Calculated properties

| Compound | Case | Method | Remark | Result |
|---|---|---|---|---|
| an isolated pair of neutral Li and Ne atoms | lowest electronic state found, head-on collision, by centre-of-mass energy | scalar-relativistic r2SCAN | not checked against measurements | minimum approach distance at an energy of 1000 eV 0.173 Å; minimum approach distance at an energy of 3000 eV 0.0871 Å |
| isolated neutral Mg–Lu diatomic system | lowest electronic state found, head-on collision, vs. center-of-mass energy | scalar-relativistic CCSD(T) | not checked against measurements | minimum approach distance at an energy of 1000 eV 0.533 Å; minimum approach distance at an energy of 3000 eV 0.3674 Å |
| an isolated pair of neutral Pd and Lu atoms | lowest electronic state found, head-on collision, by centre-of-mass energy | scalar-relativistic r2SCAN | not checked against measurements | minimum approach distance at an energy of 1000 eV 0.713 Å; minimum approach distance at an energy of 3000 eV 0.527 Å |
| an isolated pair of neutral Ru and In atoms | lowest electronic state found, head-on collision, by centre-of-mass energy | scalar-relativistic Hartree-Fock | not checked against measurements | minimum approach distance at an energy of 1000 eV 0.704 Å; minimum approach distance at an energy of 3000 eV 0.506 Å |
| isolated neutral P–La diatomic system | lowest electronic state found, head-on collision, vs. center-of-mass energy | scalar-relativistic Hartree-Fock | not checked against measurements | minimum approach distance at an energy of 1 eV 2.021 Å; minimum approach distance at an energy of 3 eV 1.899 Å; minimum approach distance at an energy of 10 eV 1.683 Å; minimum approach distance at an energy of 30 eV 1.436 Å; minimum approach distance at an energy of 100 eV 1.133 Å; minimum approach distance at an energy of 300 eV 0.833 Å |
| isolated neutral Ni–Ru diatomic system | lowest electronic state found, head-on collision, vs. center-of-mass energy | scalar-relativistic r2SCAN | not checked against measurements | minimum approach distance at an energy of 1 eV 1.665 Å; minimum approach distance at an energy of 3 eV 1.594 Å; minimum approach distance at an energy of 10 eV 1.441 Å; minimum approach distance at an energy of 30 eV 1.250 Å; minimum approach distance at an energy of 100 eV 1.019 Å; minimum approach distance at an energy of 300 eV 0.807 Å |
| isolated neutral B–Ge diatomic system | lowest electronic state found, head-on collision, vs. center-of-mass energy | scalar-relativistic PBE0 | not checked against measurements | minimum approach distance at an energy of 1000 eV 0.3387 Å; minimum approach distance at an energy of 3000 eV 0.2054 Å |
| isolated neutral Al–Al atom pair | lowest electronic state found, head-on collision, vs. center-of-mass energy | scalar-relativistic ωB97M-V | not checked against measurements | minimum approach distance at an energy of 1000 eV 0.367 Å; minimum approach distance at an energy of 3000 eV 0.2257 Å |
| isolated neutral N–Ti diatomic system | lowest electronic state found, head-on collision, vs. center-of-mass energy | scalar-relativistic PBE0 | not checked against measurements | minimum approach distance at an energy of 1000 eV 0.3444 Å; minimum approach distance at an energy of 3000 eV 0.2117 Å |
| isolated neutral Rh–W diatomic system | lowest electronic state found, head-on collision, vs. center-of-mass energy | scalar-relativistic Hartree-Fock | not checked against measurements | minimum approach distance at an energy of 300 eV 0.949 Å; minimum approach distance at an energy of 1000 eV 0.721 Å; minimum approach distance at an energy of 3000 eV 0.531 Å |
| an isolated pair of neutral Tc and Sb atoms | lowest electronic state found, head-on collision, by centre-of-mass energy | scalar-relativistic CCSD(T) | not checked against measurements | minimum approach distance at an energy of 1 eV 2.001 Å; minimum approach distance at an energy of 3 eV 1.906 Å; minimum approach distance at an energy of 10 eV 1.732 Å; minimum approach distance at an energy of 100 eV 1.223 Å |
| isolated neutral Rb–Cs diatomic system | lowest electronic state found, head-on collision, vs. center-of-mass energy | scalar-relativistic MP2 | not checked against measurements | minimum approach distance at an energy of 1 eV 2.828 Å; minimum approach distance at an energy of 3 eV 2.458 Å; minimum approach distance at an energy of 10 eV 2.054 Å; minimum approach distance at an energy of 30 eV 1.688 Å; minimum approach distance at an energy of 100 eV 1.299 Å; minimum approach distance at an energy of 300 eV 0.976 Å |
| isolated neutral Ar–Cr diatomic system | lowest electronic state found, head-on collision, vs. center-of-mass energy | scalar-relativistic MP2 | not checked against measurements | minimum approach distance at an energy of 3000 eV 0.3177 Å |
| isolated neutral Sb–Bi diatomic system | lowest electronic state found, head-on collision, vs. center-of-mass energy | scalar-relativistic Hartree-Fock | not checked against measurements | minimum approach distance at an energy of 300 eV 1.056 Å; minimum approach distance at an energy of 1000 eV 0.790 Å; minimum approach distance at an energy of 3000 eV 0.578 Å |
| an isolated pair of neutral F and Au atoms | lowest electronic state found, head-on collision, by centre-of-mass energy | scalar-relativistic ωB97M-V | not checked against measurements | minimum approach distance at an energy of 1000 eV 0.511 Å; minimum approach distance at an energy of 3000 eV 0.3476 Å |
| isolated neutral K–Zr diatomic system | lowest electronic state found, head-on collision, vs. center-of-mass energy | scalar-relativistic MP2 | not checked against measurements | minimum approach distance at an energy of 1000 eV 0.558 Å |
| isolated neutral Co–Zr diatomic system | lowest electronic state found, head-on collision, vs. center-of-mass energy | scalar-relativistic CCSD(T) | not checked against measurements | minimum approach distance at an energy of 1 eV 1.572 Å; minimum approach distance at an energy of 3 eV 1.508 Å; minimum approach distance at an energy of 10 eV 1.375 Å; minimum approach distance at an energy of 300 eV 0.795 Å; minimum approach distance at an energy of 1000 eV 0.595 Å; minimum approach distance at an energy of 3000 eV 0.4145 Å |
| isolated neutral O–Xe diatomic system | lowest electronic state found, head-on collision, vs. center-of-mass energy | scalar-relativistic Hartree-Fock | not checked against measurements | minimum approach distance at an energy of 1 eV 2.379 Å; minimum approach distance at an energy of 3 eV 1.937 Å; minimum approach distance at an energy of 10 eV 1.411 Å; minimum approach distance at an energy of 30 eV 1.186 Å; minimum approach distance at an energy of 100 eV 0.945 Å; minimum approach distance at an energy of 300 eV 0.705 Å |
| isolated neutral Al–Ti diatomic system | lowest electronic state found, head-on collision, vs. center-of-mass energy | scalar-relativistic ωB97M-V | not checked against measurements | minimum approach distance at an energy of 1 eV 1.952 Å; minimum approach distance at an energy of 3 eV 1.765 Å; minimum approach distance at an energy of 10 eV 1.461 Å; minimum approach distance at an energy of 30 eV 1.196 Å; minimum approach distance at an energy of 100 eV 0.921 Å; minimum approach distance at an energy of 300 eV 0.650 Å |
| isolated neutral Sr–Lu diatomic system | lowest electronic state found, head-on collision, vs. center-of-mass energy | scalar-relativistic MP2 | not checked against measurements | minimum approach distance at an energy of 10 eV 1.819 Å; minimum approach distance at an energy of 30 eV 1.496 Å; minimum approach distance at an energy of 100 eV 1.182 Å; minimum approach distance at an energy of 300 eV 0.930 Å; minimum approach distance at an energy of 1000 eV 0.686 Å |
| isolated neutral H–Ne diatomic system | lowest electronic state found, head-on collision, vs. center-of-mass energy | scalar-relativistic r2SCAN | not checked against measurements | minimum approach distance at an energy of 1 eV 1.392 Å; minimum approach distance at an energy of 3 eV 1.035 Å; minimum approach distance at an energy of 10 eV 0.668 Å; minimum approach distance at an energy of 30 eV 0.473 Å; minimum approach distance at an energy of 100 eV 0.311 Å; minimum approach distance at an energy of 300 eV 0.1885 Å |
| isolated neutral F–Mg diatomic system | lowest electronic state found, head-on collision, vs. center-of-mass energy | scalar-relativistic LDA | not checked against measurements | minimum approach distance at an energy of 1 eV 1.264 Å; minimum approach distance at an energy of 3 eV 1.222 Å; minimum approach distance at an energy of 10 eV 1.121 Å; minimum approach distance at an energy of 30 eV 0.968 Å; minimum approach distance at an energy of 100 eV 0.710 Å; minimum approach distance at an energy of 300 eV 0.4897 Å |
| isolated neutral Rh–Ta diatomic system | lowest electronic state found, head-on collision, vs. center-of-mass energy | scalar-relativistic CCSD(T) | not checked against measurements | minimum approach distance at an energy of 300 eV 0.939 Å; minimum approach distance at an energy of 3000 eV 0.528 Å |
| isolated neutral N–Zr diatomic system | lowest electronic state found, head-on collision, vs. center-of-mass energy | scalar-relativistic LDA | not checked against measurements | minimum approach distance at an energy of 1000 eV 0.4147 Å; minimum approach distance at an energy of 3000 eV 0.2678 Å |